Simulation summary

NiSb23O33(OH)3·H2O (P1, no. 1) was studied in DFT-r2SCAN, where its theoretical density equals 5.41 g/cm³, its decomposition energy (negative if stable) equals 34 meV/atom and its cohesive energy per atom equals 4.01 eV per atom.